thermal ALD of ScSi on Sc/Si-terminated ScSi(010) (axes c < a < b) from ScCp3, then Si2Cl6, then H2, doses: 10 Pa for 2 s then 100 Pa for 10 s then 100 Pa for 10 s, with 5 s purges by a mean-field microkinetic model on RPBE//rev-vdW-DF2 (worse than guessing on published processes) (remark: this model missed its lab check; the model has no silicide that is richer in Si; the precursor already loosens a ligand as it lands; the model has no sink for the precursor's carbon, so any that stays limits growth; some by-products' volatility is assumed; no growth of ScSi; that may be false, as this functional puts deposition too far uphill) => net growth per cycle of scandium at a deposition temperature of 100 °C 0.00 atoms/nm²